Calculated properties

Crystal	Symmetry	Theory	Bulk modulus [GPa]
AgW2O2F9	P2/c	r2SCAN+rVV10	25